Computed values

Compound, Space group, System, Theory, Remark, Isotropic ²⁹Si hyperfine parameter A_iso [MHz], Anisotropic part b of the silicon-29 hyperfine interaction (where A∥ = a + 2b) [MHz]
diamond cubic Si, -, "bismuth–vacancy complex (BiSi–VSi), charge 0, spin 1/2, about Cs symmetry, nucleus: Si with 3 Si at 2.34 to 2.35 Å, 3.85 Å from the atom with the most spin", PBEsol on HSE06 geometries, "the ground state is unsure; may be spin-contaminated; rough, as it's sensitive to the k-mesh; the isotropic part lacks core polarization", 54.9, 11.3
4H-SiC, P63mc, "Mg on Si's site next to P on C's site, 4H polytype, charge +1, spin 1, on the quasi-cubic site of C and the quasi-cubic site of Si, about Cs symmetry, nucleus: Si with 4 C at 1.85 to 1.88 Å, 1.85 Å from the atom with the most spin, mean of 2 alike, the lower in isotropic coupling's size of 2 such", hybrid DFT (HSE06), the isotropic part lacks core polarization, 14.7, -0.17
orthorhombic N2 O1 Si2, #36, "aluminum–boron complex (AlSi–BSi), charge 0, spin 1, about C1 symmetry, nucleus: Si with 1 O at 1.62 Å and 3 N at 1.66 to 1.82 Å, 3.23 Å from the atom with the most spin", hybrid DFT (HSE06), the isotropic part lacks core polarization, 13.2, -0.36
zinc-blende SiGe, -, "manganese substituting for silicon (MnSi), an ordered alloy, charge 0, spin 3/2, about C3v symmetry, nucleus: Si with 4 Ge at 2.40 to 2.41 Å, 3.92 Å from the atom with the most spin, mean of 6 alike", r²SCAN on HSE06 geometries, may be spin-contaminated; sensitive to the k-mesh; the isotropic part lacks core polarization, -3.55, 0.49
beta-Si3N4, -, "phosphorus–titanium complex (PSi–TiSi), charge 0, spin 1/2, about C1 symmetry, nucleus: Si with 4 N at 1.68 to 1.74 Å, 3.13 Å from the atom with the most spin", hybrid DFT (HSE06), the isotropic part lacks core polarization, -16.8, -1.23
alpha-quartz SiO2, -, "rhenium substituting for silicon (ReSi), charge 0, spin 1/2, about C2 symmetry, nucleus: Si with 4 O at 1.61 to 1.62 Å, 3.11 Å from the atom with the most spin, mean of 2 alike", r²SCAN on HSE06 geometries, the isotropic part lacks core polarization, -22.9, -1.82
zircon (ZrSiO4), -, "aluminum substituting for silicon (AlSi), charge 0, spin 1/2, about Cs symmetry, nucleus: Si with 4 O at 1.62 to 1.63 Å, 3.3 Å from the atom with the most spin", r²SCAN on HSE06 geometries, "a lower, rearranged state exists; the isotropic part lacks core polarization", 2.95, -0.27
zircon-type HfSiO4, -, "aluminum–titanium complex (AlSi–TiHf), charge 0, spin 1/2, about Cs symmetry, nucleus: Si with 4 O at 1.63 Å, 3.19 Å from the atom with the most spin", r²SCAN on HSE06 geometries, the isotropic part lacks core polarization, 3.69, -0.30